Compound	Space group	Method	Lowest ω$_{opt}$(Γ) (< 0 if imaginary) [cm-1]
tetragonal V$_{3}$Cr$_{2}$	I4/mmm, No. 139	SevenNet-0 (machine-learned potential)	-43.48